Formula; Space group; Case; Method; Remark; Formation energy [eV]
SrMg7Al5; Cm; neutral Al-on-Mg antisite (next to 4 Al, 9 Mg and 1 Sr), 26-atom cell, from the pure elements; DFT (PBEsol); -; 0.16
InSc2N3; C2/c; neutral Sc vacancy (site 2 of 2), 36-atom cell, μi = μi(pure element); DFT (PBEsol); -; 9.29
Ni2Pt3CoFe2; Pmmm; neutral Ni vacancy (next to 4 Co, 4 Fe and 4 Pt), 32-atom cell, μi = μi(pure element); MACE-MPA-0 (machine-learned potential); -; 1.70
NiCo8MoTa2; P3m1; neutral Co vacancy (next to 6 Co, 2 Mo, 1 Ni and 3 Ta), 36-atom cell, μi = μi(pure element); PET-OMat-S (machine-learned potential); -; 1.30
InAgFr2Cl6; Fm-3m; neutral Cl vacancy, 40-atom cell, μi = μi(pure element); r2SCAN+D4; -; 3.12
InAgMg14; P4/mmm; neutral Mg vacancy (site 3 of 5), 32-atom cell, μi = μi(pure element); DFT (PBEsol); -; 0.74
HfSn2S3Se3; -; neutral Sn-on-S antisite (next to 3 Sn) in a sheet, 27-atom cell, from the pure elements; hybrid DFT (HSE06); doubtful: it includes the strain energy of another functional's geometry; 1.42
Al2Pd7Sr3; C2/m; neutral Pd antisite on the Al site, 36-atom cell, μi = μi(pure element); MACE-MPA-0 (machine-learned potential); -; 1.57
Ga4InAs4Sb; Cm; neutral As vacancy (site 4 of 4), 30-atom cell, μi = μi(pure element); r2SCAN+rVV10+SOC; -; 3.71
TlGeVCl6; P312; neutral Li interstitial, 27-atom cell, from the pure elements; r2SCAN+rVV10; doubtful: it includes the strain energy of another functional's geometry; -2.73
Ga2In2AsSb3; Amm2; neutral As vacancy, 32-atom cell, μi = μi(pure element); DFT (LDA); doubtful: it includes the strain energy of another functional's geometry; 2.50
Hg2Cd2SSe3; Pm; neutral Se vacancy (site 3 of 3), 32-atom cell, μi = μi(pure element); DFT (PBEsol); -; 1.95